Simulation summary

gaseous SiCl(NH3), name: amminechlorosilicon
functional: binary-encounter-Bethe (BEB) theory on G0W0 levels//ωB97X-D3(BJ)
remark: not checked against measurements
total electron impact ionisation cross-section at 50 eV: 11.5 Å²
total electron impact ionisation cross-section at 70 eV: 11.4 Å²
total electron impact ionisation cross-section at 100 eV: 10.6 Å²
total electron impact ionisation cross-section at 200 eV: 7.92 Å²
total electron impact ionisation cross-section at 500 eV: 4.44 Å²
total electron impact ionisation cross-section at 1000 eV: 2.64 Å²

reaction Ni(cyclo[C(CHCH3)CHCHCHCH])(EtCp)* → Ni(EtCp)* + cyclo[C(CHCH3)CHCHCHCH]* on Ni/Si-terminated NiSi(010) (axes b < a < c)
functional: rev-vdW-DF2
remark: this method missed its lab check; an adsorbate's ring lies on the surface, and has nearly left its metal; the surface itself rearranges
activation energy from the adsorbed reactant: 0.33 eV

splitting of the W–N bond of WO2(OH)-NHWO2OH (a molecular model of the oxidised surface of tungsten nitride) on reaction with H3PO4 in water, 1 M etchant, 3 more waters treated explicitly, bond from the metal to the incoming group forms first
functional: r²SCAN-D4/SMD//B3LYP-D4
remark: this method missed its lab check; the vibrations don't confirm a saddle; includes the metal's uptake of water; the metal may hold too few waters; forms with a further bridge, which can be much lower, were left out
ΔG(separated reactants → W-N cleavage TS3) at 25 °C: -39.5 kJ mol⁻¹

IrSi (space group Pnma), Pd migration by the vacancy mechanism, on Ir's site, paired with a vacancy of Ir, axes b < a < c
functional: PBEsol on r²SCAN geometries
remark: not checked against measurements; an upper bound; activation energies built on it missed their lab check
energy barrier for migration parallel to [010]: 3.08 eV
upper limit of the migration energy within the (100) plane: 3.37 eV
Em (3D), upper bound: 3.36 eV
peak energy of the highest impurity–vacancy exchange step, measured from the most strongly bound impurity–vacancy pair: 3.08 eV

TiB2 (titanium diboride) (space group P6/mmm), bound F–vacancy pair, with the vacancy on the B site,, F coordination: 3 Ti + 4 B, vacancy E_f included, F ref.: HF with H2 evolved, B ref.: pure element
functional: r2SCAN meta-GGA
remark: not checked against measurements
solution energy E_sol excluding zero-point energy: 6.27 eV
zero-point-corrected energy of solution ΔE_sol: 6.24 eV

diffusion of the pair of substitutional Si and a vacancy on Al sites along the coincidence interface of Al-terminated θ-CuAl2(001) with O-terminated α-quartz SiO2(0001), domain-matched at 3:5 surface unit cells, 15° twist, SiO2 carrying strains of 3.5% and -0.4%
functional: RPBE
remark: the same calculation in r2SCAN missed its lab check; an idealized interface; a path might leave an antisite behind; may depend on the cell's width
barrier height for diffusive migration along [010]: 1.72 eV
barrier height for diffusive migration along [-100]: 1.72 eV
migration barrier along the easiest direction, referenced to bulk: 1.02 eV
migration barrier in the easiest direction minus the bulk's, plus the segregation energy: -0.74 eV

the reaction MoH2Cp2* → MoH2(cyclo[CCHCHCHCH])(Cp)* + H* on Si-terminated tetragonal MoSi2(112) precovered with 19.4 Mo per nm², 1.65 nm² cell
functional: r²SCAN+rVV10//rev-vdW-DF2
remark: the same calculation in rev-vdW-DF2 missed its lab check on clean surfaces' barriers; the clean surface's value is doubtful; it binds differently on the clean surface
change in transition-state energy from the clean surface, with both energies relative to the gas: -4.31 eV

bare Ni(111), O atom (in C5MoO5; bonded to C and Mo) of reacted Mo(CO)6 (split into C5MoO5 (on Ni) and CO (on Ni)), coverage 1.20 per nm²
functional: RPBE ΔSCF on r²SCAN+rVV10 geometries
remark: its lab check passed, but had no case like this; other products may be lower
O 1s BE (vs. EF, one-point calibration to experiment): 531.05 eV

reaction of the F⁻ anion with SiH2(OH)–SnH3 (model compound for SiGeSn) that cleaves the Si–Sn linkage in water, associative attack at 1 molar etchant, with 3 more water molecules included explicitly
functional: DLPNO-CCSD(T)/CBS//B3LYP-D4 plus ωB97M-V/SMD solvation
remark: this method missed its lab check; rough, as its top isn't a saddle
effective activation Gibbs energy at 25 °C (maximum rise above the lowest preceding minimum, reactants included): 41.8 kJ mol⁻¹
log10 of the pseudo-first-order Eyring rate constant per bond in s⁻¹ at 25 °C and 1 mol/L etchant: 5.5

baddeleyite-type hafnium oxide, complex of substitutional silicon on the hafnium site and substitutional tantalum on the hafnium site, charge +1, atom: O with 1 Si at 1.70 Å and 3 Hf at 2.37 to 2.79 Å, 1.7 Å from the defect
functional: PBEsol ΔSCF on r²SCAN geometries
remark: such values missed their lab check
oxygen 1s core-electron binding energy minus its value at the same site in the defect-free lattice: 0.50 eV
O 1s core-level shift with respect to the site-averaged pristine bulk value: 0.74 eV

P21/c monoclinic phase of HfO2 with K dopants at 6.25% of cation sites and charge-neutralizing O vacancies at 4.69% of sites, fully relaxed, single Hf30K2O61 SQS
functional: HSE06 hybrid DFT
remark: not checked against measurements
tr(ε∞)/3: 4.12

SiH2Cl2 adsorbed on Ni-terminated δ-Ni2Si(100) (axes b < a < c) precovered with 5.7 Cl per nm², cell cross-section 1.05 nm^2
functional: RPBE//rev-vdW-DF2
remark: the same calculation in rev-vdW-DF2 missed its lab check on clean surfaces; the layer rearranges into a higher form than its reference, and a lower one may exist; it may split as it lands
coverage-induced change in adsorption energy from the clean surface (positive if weaker): 0.94 eV

W(CH3)6* → W(CH3)5* + CH3* on silicon-terminated tetragonal WSi2(112) with 6.4 preadsorbed Cl/nm², cell cross-section 1.24 nm^2
functional: rev-vdW-DF2
remark: this method missed its lab check on clean surfaces' barriers; the surface itself rearranges; an adsorbed state may be short-lived; only a state on top of the layer, and a chemisorbed one may have been missed; the layer has a lower arrangement that the search missed; the layer rearranges into a higher form than its reference, and a lower one may exist; may include a further rebuilding of the surface; no saddle, as the path falls straight to the products; further bonds break past the saddle
Ea along the proposed path (from the adsorbed reactant): 0.07 eV

AlH2(C5H5)(ads) → AlH(C5H5)(ads) + H(ads) on RuAl(110) with mixed Al/Ru termination
functional: harmonic transition-state theory on optB88-vdW//rev-vdW-DF2
remark: the same calculation in rev-vdW-DF2 missed its lab check on barriers; an adsorbate's ring lies on the surface, and has nearly left its metal
lg(k_fwd/s⁻¹) at 200 °C: 11.8
lg(k_fwd/s⁻¹) at 300 °C: 12.0
lg(k_fwd/s⁻¹) at 400 °C: 12.2

La2Si2O7 (amorphous), reaction Si-O + HBr → Si-Br + H-O of one molecule with one Si-O bond, one scissile bond of 1.66 Å selected for a low-lying transition state, with 4 O around the target Si and 2 Si around the leaving O, whose other bond is at 123° to it
functional: PBE0-D3(BJ) on r²SCAN+rVV10 geometries
remark: barely checked against measurements; a learned potential made the glass; other bonds change too; probably about 0.2 eV too low, to judge by coupled cluster on molecules; the search is unsure in glasses with a metal; the highest of 2 saddles
barrier height ΔE‡ relative to the infinitely separated molecule and glass: 1.15 eV

a-GaZnO (Ga:Zn = 1:2), Zn atom (bonded to 4 O; 2.55 Å from the defect) at interstitial H (charge +1; as a hydroxyl; nearest metals Zn at 2.2 Å, Ga at 2.5 Å, Zn at 2.5 Å, Zn at 2.9 Å and Ga at 3.0 Å)
functional: r2SCAN meta-GGA
remark: such values missed their lab check; a learned potential made the glass
QCC C_Q for Zn-67: 22.1 MHz
quadrupolar asymmetry parameter ηQ: 0.88

amorphous InGaZnO_x (In/Ga/Zn molar ratio 1/3/6), O atom (bonded to 1 Ga and 2 Zn at 1.82 to 1.97 Å), quenched sample no. 8, free of defects
functional: HSE06 on r²SCAN geometries
remark: such values missed their lab check; a learned potential made the glass
nuclear quadrupole coupling constant C_Q of ¹⁷O: 5.35 MHz

unsupported 6-cation-layer (100) slab cleaved from ferroelectric o-Hf0.5Zr0.5O2 (Pca21), P along the c axis, layer-ordered Hf/Zr with one cation species per plane, (1×2) in-plane cell, bare surfaces, 1 Ca on Hf sites and 1 O vacancy per 51 Å², dopants at the film centre
functional: r²SCAN+rVV10
remark: not checked against measurements; the doped film is only metastable; includes a rearrangement of a face
dopant solution energy per Ca atom, rock-salt CaO consumed and monoclinic HfO2 released: 1.307 eV per Ca

4H-silicon carbide, complex of a carbon antisite on the silicon site and substitutional nitrogen on the carbon site, 4H polytype, charge 0, spin 1/2, on the hexagonal site of C and the quasi-cubic site of Si, about Cs symmetry, nucleus: Si with 4 C at 1.87 to 1.90 Å, 2.66 Å from the atom with the most spin, mean of 2 alike
functional: DD-PBE0 on HSE06 geometries
site spin magnetisation (Voronoi-cell integration): 0.037 electrons

clean α-Al2O3(0001), surface Al atom (bonded to 3 O, and to C of the adsorbate; 0.3 Å above the adsorbate-free surface's top heavy atom) beside the adsorbed product of the step CCTBA → CO* + C11H10Co2O5* (CCTBA dissociates at its Co-C bond), coverage 0.73 × 10¹⁴ cm⁻²
functional: HSE06 ΔSCF on r²SCAN+rVV10 geometries
remark: its lab check passed, but had no case like this; the product may have lower forms
XPS chemical shift of Al 2p3/2 from the substrate component: 0.08 eV

wurtzite Al0.67Sc0.33N(0001) capacitor with short-circuited Mo(110) electrodes, 8 cation planes thick, ordered alloy with zigzag chains of the rarer cation, bcc Mo strained to fit the film, abrupt single-domain model, with Ru in place of the metal of the electrode's first plane at its top interface, polarized toward the top interface, planes counted from the interface that the polarization points away from
functional: r²SCAN+rVV10
remark: not checked against measurements; an electrode reconstructed
plane-resolved DOS at E = EF in cation plane no. 1: 0.045 per eV per cation
plane-resolved DOS at E = EF in cation plane no. 2: 0.0048 per eV per cation
plane-resolved DOS at E = EF in cation plane no. 3: 0.00068 per eV per cation
plane-resolved DOS at E = EF in cation plane no. 4: 0.00011 per eV per cation
plane-resolved DOS at E = EF in cation plane no. 5: 0.00023 per eV per cation
plane-resolved DOS at E = EF in cation plane no. 6: 0.0015 per eV per cation

(0001) surface of β-Si3N4 bearing 6.0 NH2 and 6.0 NH per square nanometer, band of the N-C stretch of CH3 bonded to N (mixed with the N-C stretch of CH2 bonded to C and N; C-C stretch of CH3 bonded to C; the highest in wavenumber of 3 such; one mode per cell) at the reacting site after the step N-H* + Hf(NEtMe)4 → N-Hf(NEtMe)3* + HNEtMe, supercell cross-section 1.5 nm²
functional: rev-vdW-DF2
remark: not checked against measurements; the product may have lower forms
infrared band strength per cell for out-of-plane polarisation: 1.3 km/mol

GaAs(100)-(2×2), ending in As-S pairs, recoil ejection of AsS from the surface, kick along the outward normal to the group AsS as a whole with ligands that it shared with its neighbours, which has 2 As-Ga and 2 S-Ga bonds to the surface and whose As is outermost, 1.28 nm² cell at 0 K
functional: r²SCAN molecular dynamics
remark: not checked against measurements; the threshold for a recoil of one of its atoms alone could be quite different
recoil energy threshold: 7.40 eV
threshold recoil energy / frozen-atom removal energy: 1.05

3R-molybdenum disulfide (space group R3m), interstitial arsenic
functional: G₀W₀@r²SCAN + r²SCAN+rVV10 relaxation energies
remark: a lower state may be missing; a charge may not be stable; an unsure finite-size correction; not converged with the cell's size; not checked against measurements
ε(+3/+2) − Ev: 0.05 eV